First-principles data

Within HSE06+D3, Sc2Sb2SeS5 (Pm, No. 6) is found to have a theoretical band gap of 1.36 eV.
An As dopant on a Ge site (As_{Ge}) (site 1 of 2) in Ge3Si5 (I-42m, No. 121) (1 of 24 replaced) was studied in GFN1-xTB (tight binding), where its theoretical largest spacing between adjacent energy levels near the Fermi level equals 0.294 eV and its theoretical energy gap between occupied and unoccupied states equals 0.000 eV.
A 2D slab of ZrTiS2Se2 (P2/m, No. 10) (1-layer-thick film) was studied in rev-vdW-DF2, where its E_f equals -1.34 eV atom⁻¹.
SnSi2Ge3 (Cc, No. 9) was studied in GW (G0W0 from HSE06), where its theoretical largest spacing between adjacent energy levels near the Fermi level equals 0.822 eV and its theoretical energy gap between occupied and unoccupied states equals 0.822 eV.
A Pb dopant on an Ag site (Pb_{Ag}) (3-fold site) in Ag3SiF7 (Cm, No. 8) (1 of 9 replaced) was studied in GGA-PBEsol, where its cell parameter a equals 8.786 angstrom, its b equals 7.333 angstrom, its cell parameter along the c axis equals 5.722 angstrom, its average distance from the dopant atom to the nearest neighboring atom equals 2.269 angstrom and its change in cell volume per atom equals 3.575 %.
Sn substituting for Bi in LiBi (P4/mmm) (1 in 16) was studied in GGA-PBEsol, where its substitution energy equals 0.14 eV.
NpAl4 (Imma, No. 74) was studied in PET-OMat-S (machine-learned potential) (remark: not the ground state), where its E_f equals -0.11 eV atom⁻¹.
A (110)-oriented slab of CaMgYZn (thickness ~10 Å, Li replacing the outermost Ca atoms) was studied in GGA-PBEsol, where its theoretical band gap equals 0.00 eV.